free pair of neutral lithium and manganese atoms, lowest electronic state found, unrestricted calculation by scalar-relativistic ωB97M-V (remark: unlike r2SCAN's) => excess of α over β electrons at an interatomic distance of 0.45 Å 2, excess of α over β electrons at an interatomic distance of 0.5 Å 2, excess of α over β electrons at an interatomic distance of 0.6 Å 2, excess of α over β electrons at an interatomic distance of 0.7 Å 2, excess of α over β electrons at an interatomic distance of 0.8 Å 2, excess of α over β electrons at an interatomic distance of 0.9 Å 2
free pair of neutral boron and indium atoms, lowest electronic state found, unrestricted calculation by scalar-relativistic CCSD(T) (remark: unlike r2SCAN's) => excess of α over β electrons at an interatomic distance of 0.35 Å 0.00